Calculated properties

Crystal  Functional  D value [MHz]  E (ZFS) [MHz]  a<sub>iso</sub>(¹³C) at C1 [MHz]  Anisotropic hyperfine constant b of ¹³C at C1 [MHz]
NV⁻ in strained 3C-SiC (back-site C, ε = (−1.1, −2, −2)%)  Ours   (PBE, 216 sites)  1117  225  55.3  28.4